Computed values

formula & space group & case & method & remark & result \\
\hline
Y2AlGaO4S2 & I4mm & - & PBEsol & - & average ε_∞ 4.880; long-wavelength index of refraction (isotropic average) 2.209; birefringence n_∥ − n_⊥ relative to the optic axis 0.042 \\
Br2GaI & P-1, triclinic & external pressure of 8 GPa & PET-MAD-S 1.6+D3(BJ) (machine-learned potential) & without LO-TO splitting & highest optical phonon frequency at Γ 333 cm^-1 \\
AlBeInSe4 & I-4, tetragonal & - & PBEsol & - & effective mass of electrons 0.17 mₑ \\
ordered ZnS0.5Se0.5 & R3m, rhombohedral & - & r2SCAN & - & ΔE (vs. P3m1 phase) -3.17 meV atom⁻¹ \\
Al3CuGe2Sc3 & P-62m, hexagonal & - & PET-OMAD-S (machine-learned potential) & - & VRH shear modulus G 51.26 GPa; Hill Young's modulus E_H 130.1 GPa; elastic stiffness coefficient c11 146.1 GPa; elastic stiffness coefficient c12 77.64 GPa; elastic stiffness coefficient c13 56.12 GPa; elastic stiffness coefficient c33 174.2 GPa \\
AgCdH6Rh & F-43m, cubic & - & PBEsol & - & effective mass of electrons 0.57 mₑ \\
AgCsMgTe2 & I-4m2, tetragonal & - & PBEsol & - & static dielectric constant 10.6 \\
AsAuBa2 & R3m, rhombohedral & - & LDA & - & theoretical lowest direct bandgap 0.737 eV \\